TASK gives Sn4SbP2 (space group R-3m, rhombohedral) an electronic DOS in a window of about ±0.4 eV centered on the Fermi energy of 0.291 states/eV per atom.

HSE06 gives Sc substituting for Tb in TbCu4In (space group F-43m) (1 in 4) an electronic DOS in a window of about ±0.4 eV centered on the Fermi energy of 0.165 states/eV per atom, a spin polarization near the Fermi level of -6.24 %, a net spin magnetic moment per cell of 18.08 μ_B and a max. atomic spin moment m_s of 6.057 μ_B.

r2SCAN+SOC gives a neutral Hf vacancy (site 4 of 4) in Hf3TiC2N2 (space group C2/m) (48-atom cell) an electronic DOS in a window of about ±0.4 eV centered on the Fermi energy of 0.245 states/eV per atom.

AM05 gives intermetallic CoAg (space group P-3m1, trigonal) an electronic DOS in a window of about ±0.4 eV centered on the Fermi energy of 0.850 states/eV per atom, a spin polarization near the Fermi level of -59.53 % and a max. atomic spin moment m_s of 1.662 μ_B.

PBEsol gives a neutral La vacancy (next to 5 Cl and 1 In) in La4InCl5 (space group C2/m) (30-atom cell) an electronic DOS in a window of about ±0.4 eV centered on the Fermi energy of 0.538 states/eV per atom.

HSE06 gives In5Al2N3As4 (space group R3m, rhombohedral) an electronic DOS in a window of about ±0.4 eV centered on the Fermi energy of 0.059 states/eV per atom.

PBEsol predicts that D019 Mn3Ga (remark: not the ground state) has an electronic DOS in a window of about ±0.4 eV centered on the Fermi energy of 1.365 states/eV per atom, a spin polarization near the Fermi level of 47.72 % and a max. atomic spin moment m_s of 1.034 μ_B. Experiment gives it an ordered moment of 2.4 μB (D0_19, for Mn).

r2SCAN gives a Cu_Au center (site 2 of 2) in intermetallic Sr5Au2Ag (space group Fmmm, orthorhombic) (on 1 of 8 sublattice sites) an electronic DOS in a window of about ±0.4 eV centered on the Fermi energy of 0.628 states/eV per atom.